When thortveitite-type magnesium pyroarsenate is calculated with revTPSS (remark: doubtful: it includes the strain energy of another functional's geometry), the formation energy is -1.85 eV/atom.